Computed values

compound & symmetry & functional & bulk resistivity at room temperature [micro-ohm cm] \\
\hline
La$_{2}$RhNiB$_{2}$N$_{2}$ & #115 & r²SCAN & 23.5 \\